DFT results

PBEsol gives Co in place of an interfacial Sc atom in the Al₃Sc(111)/Ti(0001) coincidence cell (1 solute per 0.87 nm², 1:4 surface unit cell match, twist angle 0°, Ti strain -1.6% and -1.6%) (remark: not checked against measurements; an idealized interface, with no sites tried inside the Ti) a ΔE_seg for the lowest-energy segregation site, bulk Al₃Sc substitutional reference (negative = attractive) of -1.09 eV.
r2SCAN predicts that Mo_Al at the Σ5 (310)[001] STGB in L1₂ Al₃Sc (solute swapped for an Al atom 1.9 Å from the plane of the boundary, one per 1.06 nm² of boundary area) (remark: not checked against measurements) has a ΔE_seg from a substitutional site in bulk Al₃Sc (negative = attractive) of -0.41 eV.